Calculated properties

| Crystal | Symmetry | Method | Result |
|---|---|---|---|
| orthorhombic Ni-Rh-Zn compound Ni₃RhZn₄ | Pmmm | r2SCAN meta-GGA | absorption cross section per particle volume (C_abs/V) for a small sphere immersed in water, 400 to 700 nm 23 μm²/μm³; absorption cross section per particle volume (C_abs/V) for a small sphere immersed in water, 700 to 1350 nm 5.2 μm²/μm³ |
| cubic barium silver tantalum oxide (Ba₄AgTa₃O₁₂) | Im3̄m | r2SCAN meta-GGA | average Bader volume of Ag 15.1 Å3; average Bader volume of Ba 22.4 Å3; average Bader volume of Ta 9.2 Å3; average Bader volume of O 13.3 Å3 |
| tetragonal uranium nickel arsenide (UNiAs₂) | P4/nmm | HSE06 hybrid DFT | computed electronic band gap 0.00 eV |
| tetragonal GdLiOS | P4/nmm | r2SCAN meta-GGA | electron occupation of the 5d subshell per gadolinium atom 1.4; mean energy of the filled gadolinium 5d states measured from the valence band edge -2.71 eV; electron occupation of the 4f subshell per gadolinium atom 7.1; mean energy of the filled gadolinium 4f states measured from the valence band edge -2.97 eV; electron occupation of the 2p subshell per oxygen atom 4.8; mean energy of the filled oxygen 2p states measured from the valence band edge -2.36 eV |
| monoclinic hafnium titanium palladium antimonide (Hf₂TiPd₄Sb₄) | Pm | r2SCAN meta-GGA | magnitude of the Ti spin magnetic moment with spin-orbit coupling 0.28 μB |
| orthorhombic Sc-Hf-Zr compound Sc₂HfZr | Pmm2 | r2SCAN meta-GGA | reflectance (λ = 450 nm) 45 %; reflectance (λ = 550 nm) 53 %; reflectance (λ = 633 nm) 58 %; reflectance (λ = 650 nm) 59 % |
| triclinic C₈H₁₂N₂O₅ | P1̄ | r2SCAN+SOC | energy separation of the spin-split valence bands 0.00 meV; VB spin-splitting coefficient α 0.00 eV Å; spin-splitting energy ΔE (CB) 0.00 meV; linear spin-splitting coefficient of the conduction band 0.00 eV Å |
| trigonal Ca₃SrN₂I₂ | P3m1 | r2SCAN meta-GGA | E(VB) − E(VB−1) 0.00 eV |
| La3Co7Pt2 | R-3m | r2SCAN meta-GGA | total spin magnetic moment with spin-orbit coupling 1.82 μB per formula unit |
| monoclinic zinc antimonide (Zn₂Sb) | C2/m | r2SCAN meta-GGA | ρλ figure of merit along the worst transport axis 23.2 ×10⁻¹⁶ Ω m² |
| rhombohedral cobalt tin fluoride (CoSnF₆) | R3̄ | r2SCAN+U | average on-site plus induced spin moment μ_s per Co 3 μB |
| trigonal Y-Sc-Cu-Sn compound YScCu₂Sn₂ | P3m1 | r2SCAN meta-GGA | computed electronic band gap 0.00 eV |